First-principles data

| Formula | Space group | Case | Theory | Remark | Result |
|---|---|---|---|---|---|
| fluorinated anatase TiO2(101), with 5.2 terminal F and 5.2 bridging F per nm² | - | etch step *TiF2 + *O + HF(g) + H2O(g) → *TiF2-F + *O-H + H2O(g) (HF splitting its H-F bond over TiF2 and O, with H2O as the proton's relay), 1.16 nm² cell | ωB97M-V//r²SCAN+rVV10 | not checked against measurements | E_coads of both molecules before reaction (negative if bound) -0.72 eV; E_rxn, isolated reactants to isolated products 0.60 eV |
| aqueous Si-O scission with HF as the etching species (Si(OH)3-OSiF3 cluster for SiO2) | - | plus 3 explicit H2O, etchant conc. 1 M, proceeding associatively | ωB97M-V/C-PCM//B3LYP-D4 | this method missed its lab check; the change with temperature is unreliable | log10 of the reaction rate per bond in 1/s from the Eyring equation at 80 °C with 1 M etchant 3.7 |
| free-standing wurtzite (P6_3mc) AlN(0001) slab with 6 cation layers | - | 3 H⁺ on the negative surface balanced by as many OH⁻ on the positive surface, adsorbed in a 33 Å² (2×2) cell | r²SCAN on r²SCAN+rVV10 geometries | not checked against measurements; sensitive to the arrangement of H | vacuum level (VL) offset of the +P face with respect to the −P face 1.61 eV |
| XeF2/Ge(100)-(2×1)-Cl (one Cl bonded to each dimer atom) | - | coverage 0.78 per nm², reacted: split into Xe (unbound) and 2 × F (on Ge), 2 Xe-F bonds opened | r²SCAN+rVV10 | not checked against measurements; other products may be lower | energy of reactive adsorption from the gas phase, negative for exothermic adsorption -5.19 eV |
| monoclinic (P21/c) HfO2 with Y on 12.5% of the cation sites and compensating vacancies on 3.12% of the O sites, with the dopants clustered on neighbouring sites | - | unstrained Hf28Y4O62 supercell | r²SCAN+rVV10 | not checked against measurements | average high-frequency dielectric constant ε_∞ 4.43 |
| Ru(C6H6)(chd) adsorbed on Ru(10-11) | - | chd: 1,3-cyclohexadiene | r²SCAN+rVV10//rev-vdW-DF2 | the same calculation in rev-vdW-DF2 missed its lab check | adsorption energy ΔE_ads (exothermic negative) -2.35 eV; formation energy referenced to solid Ru and gas-phase CH4 and H2 13.07 eV |
| gas-phase reaction AlCl2(NEt2) → AlCl(NEt2) + Cl | - | - | ωB97M(2)//PBE0-D3(BJ) | not checked against measurements | bond dissociation enthalpy at 298 K 495.3 kJ/mol |
| pristine Mo(110) | - | surface Mo atom (bonded to 10 Mo, and to Cl of the adsorbate; 0.1 Å above the adsorbate-free surface's top heavy atom; one of 2 alike) beside intact adsorbed Si(nPr)Cl3, adsorption density 0.89 nm⁻² | r²SCAN ΔSCF on r²SCAN+rVV10 geometries | its lab check passed, but had no case like this; at best metastable, as a reacted form is lower | BE(Mo 3d5/2) relative to the Fermi edge with single-line experimental calibration 227.74 eV; ΔE_B(Mo 3d5/2) relative to the substrate line -0.16 eV; initial-state contribution to the substrate-referenced molybdenum 3d5/2 binding-energy shift -0.01 eV; final-state (screening) contribution to the Mo 3d5/2 binding energy shift from the substrate line -0.15 eV |
| organosilicate glass (SiCOH) with 25% of the bridging O atoms replaced by CH2 (Si32C16O48H32 supercell) | - | reaction Si-C + HCl → Si-Cl + H-C of one molecule with one Si-C bond, at the bond giving the lowest saddle point located | rev-vdW-DF2 on r²SCAN+rVV10 geometries | barely checked against measurements; the glass is a bond-switching model; probably about 0.2 eV too low, to judge by coupled cluster on molecules | activation barrier ΔE‡ referenced to the molecule's most stable precursor state at the bond 1.32 eV |
| amorphous In-Ga oxide (In:Ga = 1:1) | - | H atom (neighbours In at 1.77 Å (which has 4 O); nearest O at 2.58 and 2.85 Å) at interstitial H (charge -1; as H on metal; nearest metals In at 1.8 Å, Ga at 2.7 Å, In at 2.8 Å, Ga at 2.9 Å and Ga at 3.1 Å) | LAK on r²SCAN geometries | such values missed their lab check, which had only other elements; a learned potential made the glass; usually not the lowest form at this charge | C_Q(²H) 0.054 MHz; electric-field-gradient (EFG) asymmetry η 0.04 |
| bare Cu(111) surface | - | full inhibitor layer of trimethoxy(propyl)silane (bound by Si(nPr)(OMe)3 → SiC6H15O3* + ½ H2), grafting density 2.0 molecules/nm², 1.48 nm² simulation cell | r²SCAN+rVV10 | the full layer is bonded otherwise than a lone molecule; the full layer is unfavourable at 200 °C and 100 Pa; this layer may not form | mean d(C-Cu) of the bonds to the surface 2.05 Å; mean fragment charge (Bader) for the largest adsorbed piece of a molecule -0.44 e; shift in the slab cell's dipole moment on inhibitor coverage, relative to the uninhibited surface (positive end towards vacuum counted as positive) 1.41 e Å |
| geminal-silanol-terminated α-quartz SiO2(0001) (9.7 OH nm⁻²) | - | etch step (*O)2Si(OH)2 + H2O(g) → (*O)Si(OH)3 + *OH (H2O breaking the Si-O back bond, with a neighbouring group of the surface as the proton's relay), computational cell spanning 1.44 nm² in the surface plane | r²SCAN+rVV10 | - | change in outward dipole moment per cell from the initial surface to the adsorbed products 0.06 e Å |
| gaseous APTES | - | name: (3-aminopropyl)triethoxysilane | ωB97M-V//ωB97X-D3(BJ) | - | energy of the optimised cation relative to the vertically ionised molecule -0.96 eV |
| N interstitial at the (011) twin boundary of MnP-type NiSi | - | boundary loaded with 3.01 solute atoms per nm² | r²SCAN + Landauer transport | this method missed its lab check on pure metals' clean boundaries; the solute changed the boundary's structure; may not be converged | excess specific resistance relative to the clean boundary 0.13 fΩ m²; ASR (area-specific resistance) 1.97 fΩ m²; R̄ 52.6 %; area-normalized Landauer conductance 0.2674 ×10¹⁵ S/m² |
| the reaction Ta(C2H4)Br4* → TaBr4* + C2H4* on Al-terminated Al3Ta(110) | - | - | harmonic transition-state theory on rev-vdW-DF2 | this method missed its lab check on barriers | log₁₀ of the forward rate constant k_f (s⁻¹) at 200 °C 6.0; log₁₀ of the forward rate constant k_f (s⁻¹) at 300 °C 7.3; log₁₀ of the forward rate constant k_f (s⁻¹) at 400 °C 8.3; common logarithm of the rate constant of the back reaction in s⁻¹ per site, at 300 °C and unit coverages 1.4 |
| gas-phase reaction Sb(NH2)3 → Sb(NH2)2 + NH2 | - | - | r²SCAN-D4//PBE0-D3(BJ) | not checked against measurements | bond dissociation enthalpy at 298 K 272.6 kJ/mol |
| one additional Al atom in an H-free amorphous SiOC network with 9% C | - | charge state q = +2, electron chemical potential at midgap, average over the cells' most stable sites | HSE06 on r²SCAN geometries | not checked against measurements; the glass is a bond-switching model; the glass settled further in some cells | solution energy relative to a free Al atom -1.55 eV |
| CH3C(O)CHCCH2 on the Sc/Si-terminated ScSi(010) surface (c < a < b setting) | - | - | rev-vdW-DF2 | the program warned about an electronic state | ΔZPE_ads 0.03 eV; Bader net charge Q_ads -1.38 e; work function change upon adsorption at one adsorbate per 1.16 nm² 0.19 eV; largest harmonic frequency of the adsorbed species 3027 1/cm |
| the aqueous cleavage of the Ge-O bond of GeF3-OSiH3 (a cluster model of SiGe's oxide) by H3PO4 | - | 3 further explicit waters, etchant at 1 mol/L, associative path | LC-ωPBE-D3(BJ)/SMD//B3LYP-D4 | this method missed its lab check; no saddle was found, so a constrained structure stands in for it | Gibbs energy of activation for TS1 measured from the separated reactants (Ge-O formation and H transfer, 25 °C) 35.6 kJ/mol |
| shorted metal-ferroelectric-metal structure of Pca2_1 Hf0.5Zr0.5O2(001) with Ni(110) as top and bottom electrodes | - | 8 cation planes thick, ordered alloy, fcc Ni strained to fit the film, abrupt single-domain model, polarization counted from cubic fluorite, at the interface that the polarization points toward | r²SCAN+rVV10 | not checked against measurements; the film reconstructed here | 2D density of O(film)···Ni(electrode) close contacts 7.6 per nm²; closest O(film)···Ni(electrode) contact 1.96 Å; average contact length d_avg from oxygen in the film to nickel in the electrode 1.99 Å; 2D density of Zr(film)···Ni(electrode) close contacts 13.3 per nm²; closest Zr(film)···Ni(electrode) contact 2.45 Å; average contact length d_avg from zirconium in the film to nickel in the electrode 2.94 Å |
| fluorinated α-phase Al2O3(0001) with 15.3 F per square nanometre | - | reaction Al* + 3 F* + 2 Hdmae(g) → Al vacancy + AlF(dmae)2(g) + 2 HF(g) (dmae = 2-dimethylaminoethoxide) at a top Al atom (originally bonded to 3 O and 3 F), simulation cell with a 1.37 nm² cross-section parallel to the surface | rev-vdW-DF2//r²SCAN+rVV10 | r2SCAN+rVV10 missed its lab check on which materials etch | total reaction energy per atom removed 3.14 eV |
| aluminium | Fm-3m | O_{i} diffusion | RPBE on rescaled r²SCAN geometries | the same calculation in r2SCAN missed its lab check on diffusivities | migration barrier for 3D diffusion without ZPE correction 1.05 eV; 3D diffusion barrier with r2SCAN zero-point correction 1.02 eV |
| elemental silicon | - | C_{Si}–v_{Si} complex, charge +1, spin 1/2, about C3v symmetry, nucleus: Si with 4 Si at 2.35 to 2.36 Å, 6.16 Å from the atom with the most spin, mean of 3 alike | DD-PBE0 on HSE06 geometries | sensitive to the k-mesh | site spin magnetisation (Voronoi-cell integration) 0.008 electrons |
| NbAl3 | I4/mmm | (110) surface, outer planes as cut: AlNb/Al2/AlNb/Al2 at depths of 0.0/1.4/2.7/4.1 Å, axes: 3.8 × 3.8 × 8.6 Å | RPBE//rev-vdW-DF2 | not checked against measurements | vacuum work function 4.02 eV |